Simulation summary

Formula; Symmetry; Case; Method; Result
BeCu2F4; I-42m, #121; -; DFT (PBEsol); median energy of the optical transitions 5.304 eV
HfSiC2; R3m, #160; +2.25% uniaxial deformation along [0001], cell otherwise fixed; r2SCAN meta-GGA; "median energy of the optical transitions 4.793 eV; energy relative to the unstrained cell 7.938 meV/atom; uniaxial stress, positive in tension 8.596 GPa"
HfZr2S4Se2; P-3m1; -; DFT-LDA; median energy of the optical transitions 2.740 eV
AuAlSnSe4; I-4; -; EV93; median energy of the optical transitions 4.475 eV